## NbNiSi (space group P-62m)
PBEsol results
elastic stiffness c33: 330.1 GPa
elastic stiffness c44: 151.3 GPa
ν (Hill average): 0.269
polycrystalline P-wave velocity: 7.088 km/s
polycrystalline transverse sound velocity: 3.984 km/s
θD from the mean sound velocity: 557.1 K

## TaMoSSe3 (space group P3m1, no. 156)
HSE06+D3(BJ) results
elastic stiffness c33: 86.26 GPa
elastic stiffness c44: 20.14 GPa
ν (Hill average): 0.234

## calcium tungsten oxide (Ca3W2O9) (space group R-3m, no. 166)
PBEsol results
elastic stiffness c33: 200.5 GPa
elastic stiffness c44: 10.73 GPa
ν (Hill average): 0.372

## calcium yttrium aluminum oxide (CaY2AlO) (space group P4/mmm, no. 123)
HSE06 results
elastic stiffness c33: 136.7 GPa
elastic stiffness c44: 61.36 GPa
ν (Hill average): 0.199
polycrystalline P-wave velocity: 6.175 km/s
polycrystalline transverse sound velocity: 3.787 km/s
θD from the mean sound velocity: 449.2 K

## La-Ti-Co-Pd compound LaTi2CoPd (space group I4mm, no. 107)
PBEsol results
elastic stiffness c33: 138.8 GPa
elastic stiffness c44: 22.86 GPa
ν (Hill average): 0.370
polycrystalline P-wave velocity: 4.667 km/s
polycrystalline transverse sound velocity: 2.118 km/s
θD from the mean sound velocity: 268.6 K

## zirconium titanium niobium nitride (Zr2TiNbN4) (space group P3m1, no. 156)
PBEsol results
elastic stiffness c33: 575.2 GPa
elastic stiffness c44: 112.9 GPa
ν (Hill average): 0.272
polycrystalline P-wave velocity: 8.197 km/s
polycrystalline transverse sound velocity: 4.588 km/s
θD from the mean sound velocity: 687.3 K

## potassium cadmium tin chloride (K2CdSnCl6) (space group R-3, no. 148)
HISS+SOC results
elastic stiffness c33: 30.87 GPa
elastic stiffness c44: 9.18 GPa
highest Γ-point phonon frequency of the simulation cell: 261.6 1/cm
ν (Hill average): 0.352
polycrystalline P-wave velocity: 3.686 km/s
polycrystalline transverse sound velocity: 1.762 km/s

## TiNbSiC (space group P-3m1, no. 164)
PBEsol results
elastic stiffness c33: 333.1 GPa
elastic stiffness c44: 167.9 GPa
ν (Hill average): 0.254
polycrystalline P-wave velocity: 7.781 km/s
polycrystalline transverse sound velocity: 4.470 km/s
θD from the mean sound velocity: 626.5 K

## titanium ruthenium silicide (Ti2RuSi2) (space group P4/mbm, no. 127)
PBEsol results
elastic stiffness c33: 228.5 GPa
elastic stiffness c44: 124.6 GPa
ν (Hill average): 0.258
polycrystalline P-wave velocity: 7.478 km/s
polycrystalline transverse sound velocity: 4.271 km/s
θD from the mean sound velocity: 582.3 K

## ordered K0.5Na0.5LiSe (space group P4mm, no. 99)
PBEsol results
elastic stiffness c33: 36.31 GPa
elastic stiffness c44: 12.93 GPa
median energy of optical transitions: 5.700 eV
ν (Hill average): 0.270
polycrystalline P-wave velocity: 4.055 km/s
polycrystalline transverse sound velocity: 2.275 km/s

## Rh-Pd-Al compound Rh2PdAl3 (space group P4/mmm, no. 123)
PBEsol results
elastic stiffness c33: 224.3 GPa
elastic stiffness c44: 106.7 GPa
isotropically averaged Drude plasma energy: 5.314 eV
Drude plasma frequency for light polarized in the basal plane: 4.455 eV
bare c-axis plasma frequency ωp,c: 6.712 eV
direction-averaged ρλ: 13.26 10⁻¹⁶ Ω m²

## Ba2CN2F2 (space group P-3m1, no. 164)
PBEsol results
elastic stiffness c33: 90.28 GPa
elastic stiffness c44: 3.59 GPa
ν (Hill average): 0.410

## Cs3ClBr2 (space group P-3m1, no. 164)
PBEsol results
elastic stiffness c33: 17.79 GPa
elastic stiffness c44: 10.15 GPa
ν (Hill average): 0.303
polycrystalline P-wave velocity: 2.406 km/s
polycrystalline transverse sound velocity: 1.280 km/s
θD from the mean sound velocity: 119.9 K

## Zr-Ni-Sn compound Zr4NiSn (space group I422, no. 97)
PBEsol results
elastic stiffness c33: 154.4 GPa
elastic stiffness c44: 37.57 GPa
isotropically averaged Drude plasma energy: 2.501 eV
Drude plasma frequency for light polarized in the basal plane: 2.154 eV
bare c-axis plasma frequency ωp,c: 3.080 eV
direction-averaged ρλ: 16.59 10⁻¹⁶ Ω m²

## Nb-Ir compound Nb8Ir (space group I4/mmm, no. 139)
PBEsol results
elastic stiffness c33: 300.0 GPa
elastic stiffness c44: 52.97 GPa
ν (Hill average): 0.357
polycrystalline P-wave velocity: 5.372 km/s
polycrystalline transverse sound velocity: 2.534 km/s
θD from the mean sound velocity: 329.9 K

## Sc-Ag-Zn compound Sc3Ag2Zn (space group P4/mmm, no. 123)
HSE06 results
elastic stiffness c33: 105.7 GPa
elastic stiffness c44: 58.36 GPa
ν (Hill average): 0.288
polycrystalline P-wave velocity: 4.835 km/s
polycrystalline transverse sound velocity: 2.638 km/s
θD from the mean sound velocity: 324.0 K